{"compound": "Rb2Fe3IrAs4", "space_group": "C222", "method": "r2SCAN", "remark": "doubtful", "mean Fe–neighbor distance (4 nearest neighbors) [Å]": 2.411}